{"compound": "trigonal Cd2 Na14 O9", "space_group": "P-3", "method": "r2SCAN meta-GGA", "mean Bader basin volume V_Bader of Na [Å^3]": 9.3, "mean Bader basin volume V_Bader of Cd [Å^3]": 19.8, "mean Bader basin volume V_Bader of O [Å^3]": 22.0}
{"compound": "tetragonal Ga6 La1 Pd1", "space_group": "P4/mmm", "method": "r2SCAN meta-GGA", "distance between nearest gallium atoms [angstrom]": 2.42, "Pd–Ga nearest-neighbor distance [angstrom]": 2.57, "La–Ga nearest-neighbor distance [angstrom]": 3.34}